First-principles data

Task: estimate the r²SCAN+rVV10 result for C8H24Ge2InP (space group P-1).
Answer: electron effective mass m* 0.53 m_0